{"formula": "amorphous In-Ga-Zn oxide (In:Ga:Zn = 1:2:1)", "case": "O atom (neighbours Ga at 1.81 Å (which has 4 O), Zn at 1.95 Å (4 O), In at 2.28 Å (4 O); 3.19 Å from the defect) at an O vacancy (charge 0; the missing O was bonded to 1 In and 2 Ga; nearest metals Ga at 1.4 Å, In at 1.7 Å, Ga at 2.9 Å, Zn at 3.3 Å and Ga at 3.4 Å), 1 eV broadening, energy scale calibrated to ZnO's measured peak", "xc": "r2SCAN with half a core hole", "remark": "such values missed their lab check; a learned potential made the glass", "X-ray absorption onset E_onset at the O K edge (0.25 Mb criterion) [eV]": 531.30, "absorption-weighted mean photon energy ⟨E⟩ at the O K edge from 528 to 548 eV [eV]": 538.62, "location of the 1st of 2 maxima in the O K-edge absorption cross-section [eV]": 537.5, "O K-edge absorption peak energy (2nd of 2 peaks) [eV]": 545.2}
{"formula": "amorphous oxide with a metal composition of In:Ga:Zn = 10:1:1", "case": "In atom (bonded to 6 O; to 7 O without the defect; 2.60 Å from the defect) at interstitial H (charge +1; as a hydroxyl; nearest metals In at 2.5 Å, In at 2.6 Å, In at 2.7 Å, In at 2.9 Å and In at 3.1 Å)", "xc": "LAK on r2SCAN geometries", "remark": "such values missed their lab check, which had only other elements; a learned potential made the glass; includes a lasting rearrangement of the glass", "¹¹⁵In quadrupolar coupling constant C_Q [MHz]": 135}
{"formula": "zirconium-alloyed rutile TiO2 containing 1 Zr in place of Ti per 8 formula units", "case": "stress-free, space group C2/m, the ideal rutile cell's axes a ≤ b", "xc": "PBEsol", "remark": "the same calculation in r2SCAN+rVV10 missed its lab check; undoped rutile TiO2 comes out much too soft", "polar soft-mode frequency ωSM along a [cm-1]": 30, "b-axis soft-mode frequency [cm-1]": 30, "soft phonon frequency for polarization along c [cm-1]": 70, "proportion of the ionic dielectric response along a arising from the soft phonon": 0.13, "relative weight of the soft mode in the phonon part of the permittivity (E ∥ b)": 0.13, "c-axis soft-mode contribution normalized to the c-axis ionic dielectric constant": 0.66}
{"formula": "Zr", "sg": "P63/mmc", "case": "Ni migration by the vacancy mechanism, on Zr's site, paired with a vacancy of Zr", "xc": "PBEsol on r2SCAN geometries", "remark": "not checked against measurements", "migration barrier within the (001) plane [eV]": 0.79, "upper bound on the migration barrier for three-dimensional diffusion [eV]": 0.79, "highest transition-state energy among the impurity hops, referenced to the ground-state impurity–vacancy complex [eV]": 0.79, "Eb(solute–vacancy), with Eb > 0 for attraction [eV]": 0.16}
{"formula": "amorphous InGaZnO4 of low density (5.53 g/cm³)", "case": "Zn atom (neighbours O at 1.94, 1.94 and 2.09 Å; H at 1.62 Å; nearest metal Zn at 2.85 Å; 1.62 Å from the defect) at interstitial H (charge -1; as H on metal; nearest metals Zn at 1.6 Å, Zn at 1.7 Å, In at 3.2 Å, In at 3.4 Å and Zn at 3.4 Å)", "xc": "r2SCAN", "remark": "not checked against measurements; a learned potential made the glass; usually not the lowest form at this charge; without the cell's charged background, about 0.2 eV higher per unit of positive charge; with the core hole its sign may differ", "Zn 1s binding energy shift in the initial-state approximation, relative to the Zn mean in the pristine film [eV]": 0.61, "ΔEB(Zn 1s, initial state) with respect to the same site in the defect-free cell [eV]": 0.73}
{"formula": "CH3N(CH)CH2CN(CH3)CH3(a) → CH3N(CH)CH2CN(CH2)CH3(a) + H(a) on the Co(0001) facet", "xc": "r2SCAN+rVV10//rev-vdW-DF2", "remark": "the same calculation in rev-vdW-DF2 missed its lab check; its magnetic state may differ from rev-vdW-DF2's", "activation energy (Ea) relative to the adsorbed reactant state [eV]": 0.99}
{"formula": "the gas-phase dissociation CFCl2Br → CFCl2 + Br", "xc": "ωB97M-V//ωB97X-D3(BJ)", "remark": "not checked against measurements", "bond cleavage energy at 0 K [eV]": 2.48}
{"formula": "dissociative electron attachment to gas-phase HCN yielding CN⁻ + H", "case": "parent molecule: hydrogen cyanide", "xc": "ωB97M-V//ωB97X-D3(BJ)", "remark": "not checked against measurements", "Eth (thermochemical, 0 K) [eV]": 1.46}
{"formula": "first intermediate in the aqueous cleavage of the Si-Cl bond of SiCl2(OH)-Cl by acid hydrolysis with H3O⁺", "case": "3 further explicit waters, etchant at 1 mol/L, associative path; at this point: adduct", "xc": "B3LYP-D4/C-PCM", "Si–Cl distance to the leaving group [Å]": 2.094}
{"formula": "SiMe2(NMe2)2 adsorbed on bare rutile TiO2(110)", "case": "adsorbed without dissociation, 0.87/nm²", "xc": "rev-vdW-DF2//r2SCAN+rVV10", "remark": "not checked against measurements; depends on the slab's thickness", "adsorption energy, negative when adsorption is favourable [eV]": -1.08}
{"formula": "surface reaction SiFI3* → SiI3* + F* on the Ni-terminated δ-Ni2Si(100) surface (axes b < a < c)", "xc": "r2SCAN+rVV10//rev-vdW-DF2", "remark": "the same calculation in rev-vdW-DF2 missed its lab check; only an estimate, as no saddle converged; further bonds break past the saddle", "activation energy (Ea) relative to the adsorbed reactant state [eV]": 0.47, "transition-state level on the energy profile, with the gas-phase reactant as zero [eV]": -1.50}
{"formula": "silicon-terminated (10-11) surface of C40 VSi2, flat and clean", "case": "cleaved so that the top layer lies 0.60 Å above the next layer, (Si), 1×1 cell", "xc": "PBEsol + Boltzmann transport", "remark": "the same calculation in r2SCAN missed its lab check on pure metals", "surface diffuseness 1 − p (0 = fully specular)": 0.517, "direction-averaged (ρ − ρ_bulk)·d per surface of a thick film [μΩ cm nm]": 17.29, "resistivity increase due to surface scattering times film thickness, per surface, for thick films carrying current along [1-210] [μΩ cm nm]": 16.52, "resistivity increase due to surface scattering times film thickness, per surface, for thick films carrying current along [10-1-2] [μΩ cm nm]": 18.05, "non-specularity 1 − p of electron scattering, unrelaxed geometry (0 if specular)": 0.544, "resistivity increase due to surface scattering times film thickness, per surface, for thick films with specularity set to zero [μΩ cm nm]": 33.45}
{"formula": "2H-WS2", "sg": "P63/mmc", "case": "Na on W's site", "xc": "DD-RSH-CAM", "zero-phonon line energy E_ZPL for capture of a hole by the defect with charge -2 [eV]": 1.00, "Franck-Condon shift dFC for capture of a hole by a center of charge -2 [eV]": 0.04, "PL band maximum ħω_max for radiative capture of a VBM hole in charge state -2 [eV]": 0.96, "emission linewidth at room temperature for hole capture by the -2 charge state [eV]": 0.11}
{"formula": "WN", "sg": "Pm-3m", "case": "Ti-for-W substitution", "xc": "r2SCAN", "remark": "not checked against measurements", "defect formation energy of dissolved Ti, chemical potentials fixed by bulk Ti and bulk W [eV]": -1.51}
{"formula": "gaseous MoO2Cl2(NMe3)⁺", "case": "doublet, in loosely held pieces, cation of: dichlorodioxo(trimethylamine)molybdenum", "xc": "ωB97X-D3(BJ)", "highest O Hirshfeld spin population": 0.01, "Hirshfeld Nα − Nβ for each Cl atom": 0.00}
{"formula": "OH-terminated SiO2(101) (α-cristobalite, single silanols, 4.9 OH nm⁻²)", "case": "etch step (*NH)(*O)2SiF + HF(g) + NH3(g) → (*NH)(*O)SiF2 + *OH + NH3(g) (HF breaking the Si-O back bond, with NH3 as the proton's relay; NH in place of one of the site's O neighbours), computational cell spanning 1.63 nm² in the surface plane", "xc": "rev-vdW-DF2//r2SCAN+rVV10", "remark": "r2SCAN+rVV10 missed its lab check on barriers; a barrierless path may exist; a better way to the gas may need less; a lower adsorbed state, with the proton already passed, may exist; the saddle may be that of another motion", "max(E_later − E_earlier) over all pairs of states on the reaction pathway, desorption included [eV]": 1.73}
{"formula": "Mn_3 on TiN(111) whose next N layer is fully replaced by NH", "case": "adsorption only, no surface reaction", "xc": "PBEsol", "remark": "the same calculation in r2SCAN+rVV10 missed its lab check; rests on an intact structure that is metastable against reacting with the surface; its magnetic state differs between methods; an idealized termination", "energy of the heaped or upright form less the flat-lying form [eV]": 1.60}
{"formula": "aluminum-doped HfO2, monoclinic P21/c polymorph, 6.25% cation-site substitution, 1.56% of O sites vacant as compensation", "case": "0% biaxial strain relative to the polar phase's (001) plane, lowest-energy orientation for this phase, one Hf30Al2O63 SQS cell", "xc": "LDA", "remark": "not checked against measurements", "average clamped static dielectric constant": 17.3, "ε⊥ at constant strain (long axis ∥ film normal, twofold axis in the film plane)": 14.7, "mean electronic dielectric constant": 4.90, "lowest principal clamped static permittivity ε^S": 14.4, "second-largest principal static permittivity at constant strain": 18.4, "maximum principal value of the clamped static dielectric tensor (constant strain)": 19.0}
{"formula": "shorted SrRuO3(001)/PbTiO3(001)/SrRuO3(001) MFM stack (tetragonal P4mm ferroelectric, RuO2 electrode termination)", "case": "13 cation-containing layers, PbO facing the electrodes, cubic SrRuO3 perovskite strained into registry with the film, atomically abrupt, monodomain", "xc": "LDA on r2SCAN+rVV10 geometries", "remark": "the same calculation in r2SCAN+rVV10 missed its lab check; a band edge is near the Fermi level in r2SCAN+rVV10, so carriers may spill into the film; includes any change in the interface's bonding", "n-type Schottky barrier for P away from the electrode relative to P toward it [eV]": 0.95}
{"formula": "ZnO", "sg": "P6_3mc", "case": "(10-10) inversion domain boundary with the IDB* structure, p-type, carrier concentration 2×10²⁰ cm⁻³", "xc": "PBEsol on r2SCAN geometries", "remark": "not checked against measurements", "fault energy per unit area [mJ/m²]": 162}
{"formula": "amorphous oxide with a metal composition of In:Ga:Zn = 1:3:6", "case": "O atom (bonded to 3 Ga; 2.82 Å from the defect) at interstitial H (charge -1; as H on metal; nearest metals Ga at 1.6 Å, Ga at 2.3 Å, Zn at 2.6 Å, Zn at 3.1 Å and Zn at 3.3 Å)", "xc": "HSE06 on r2SCAN geometries", "remark": "such values missed their lab check; a learned potential made the glass; usually not the lowest form at this charge", "¹⁷O quadrupolar coupling constant C_Q [MHz]": 5.67}
{"formula": "5-layer stack of MoS2 in AbA BcB CaC AcA BaB stacking", "case": "stacking listed bottom to top, anions in uppercase", "xc": "rev-vdW-DF2", "remark": "not checked against measurements", "lattice parameter fixed to that of the isolated monolayer [Å]": 3.163, "layer-layer binding energy per vdW interface [meV Å⁻²]": 22.69, "electrostatic potential step Δφ across the slab (vacuum above minus below) [mV]": -63.0, "2D sheet polarization normal to the plane (positive toward the top) [pC/m]": -0.558}
{"formula": "gas-phase reaction Sn(hmds)2 + NH3 → Sn(NH2)(hmds) + SiMe3(NHSiMe3)", "case": "hmds: bis(trimethylsilyl)amido", "xc": "ωB97M-V//PBE0-D3(BJ)", "remark": "not checked against measurements", "reaction enthalpy at 298 K [kJ mol⁻¹]": 2.4, "ΔG (298 K, 1 bar) [kJ mol⁻¹]": -23, "ΔG (500 K, 1 bar) [kJ mol⁻¹]": -41, "ΔG (700 K, 1 bar) [kJ mol⁻¹]": -59}
{"formula": "W monovacancy in a freestanding 2H-phase WTe2 monolayer", "xc": "HSE06", "remark": "not checked against measurements", "E_f(q = 0), μ_W = μ(bcc W) [eV]": 3.70, "ΔEf, neutral charge state, W-rich conditions [eV]": 3.70, "ΔEf, neutral charge state, Te-rich conditions [eV]": 3.31}
{"formula": "Cu", "sg": "Fm-3m", "case": "Ta on Cu's site at the coherent twin boundary on (111)", "xc": "r2SCAN", "Bader charge of Ta at the site nearest the fault plane [e]": 1.19, "nearest-neighbour distance of Ta at the site closest to the fault plane [Å]": 2.582, "net atomic charge of Ta from Bader analysis, far from the fault [e]": 1.18, "Ta nearest-neighbour distance far from the fault plane [Å]": 2.582, "ΔV_rel at a site remote from the fault plane [Å³]": 8.0}
{"formula": "zeta-Nb2O5", "case": "As-for-Nb substitution", "xc": "DD-RSH-CAM", "remark": "the carriers may be the host's own; a charge may not be stable", "(4+/3+) thermodynamic transition level above the valence band edge [eV]": 1.68, "(4+/3+) thermodynamic transition level below the conduction band edge [eV]": 3.29, "(3+/+) thermodynamic transition level above the valence band edge [eV]": 1.87, "(3+/+) thermodynamic transition level below the conduction band edge [eV]": 3.10, "(+/0) thermodynamic transition level above the valence band edge [eV]": 1.91, "(+/0) thermodynamic transition level below the conduction band edge [eV]": 3.06}
{"formula": "gaseous Ti(OMe)2", "case": "name: dimethoxotitanium", "xc": "ωB97M-V//ωB97X-D3(BJ)", "remark": "not checked against measurements", "vertical ionisation energy (VIE) [eV]": 6.52, "adiabatic ionisation potential (AIP) [eV]": 6.35, "electron affinity (vertical) [eV]": 0.50, "adiabatic electron affinity [eV]": 0.58, "vertical detachment energy of the anion [eV]": 0.57}
{"formula": "NH adsorbed on Ru(0001) precovered with 5.9 NH per nm²", "case": "1.02 nm² cell", "xc": "rev-vdW-DF2", "remark": "this method missed its lab check on clean surfaces", "formation energy relative to NH3(g) and H2(g) [eV]": -0.38, "adsorption energy penalty vs. the clean surface (positive = weaker binding) [eV]": 0.43}
{"formula": "gaseous ZnEt(NHtBu)", "case": "name: (tert-butylamido)(ethyl)zinc", "xc": "r2SCAN-D4//ωB97X-D3(BJ)", "remark": "not checked against measurements", "vertical ionisation energy (VIE) [eV]": 7.58, "adiabatic ionisation potential (AIP) [eV]": 7.38}
{"formula": "Si/Ti-terminated Ti5Si3(0001) with adsorbed SiHF", "xc": "rev-vdW-DF2", "remark": "the program warned about an electronic state", "d(F_ads–Ti_surf), shortest [Å]": 2.13, "d(Si_ads–Ti_surf), shortest [Å]": 2.43, "d(H_ads–Ti_surf), shortest [Å]": 2.02, "d(F–Si) in the adsorbate [Å]": 1.77, "d(Si–H) in the adsorbate [Å]": 1.58}
{"formula": "amorphous In2O3", "case": "O atom (bonded to 4 In at 2.12 to 2.31 Å), quenched structure 1, no defects", "xc": "r2SCAN", "remark": "such values missed their lab check; a learned potential made the glass", "¹⁷O quadrupolar coupling constant C_Q [MHz]": 3.47, "asymmetry parameter of the nuclear quadrupole interaction": 0.27}
{"formula": "organosilicate glass (SiCOH) with 25% of its bridges as Si-CH2-Si (Si32C16O48H32 model)", "case": "one CO molecule, lowest-energy site in one cell, centered 2.88 Å from the nearest atom of the pristine glass, shortest contact O–H 2.58 Å", "xc": "r2SCAN on r2SCAN+rVV10 geometries", "remark": "not checked against measurements; the glass is a bond-switching model", "E_sol (vs. free gas, < 0 if bound) [eV]": -0.10}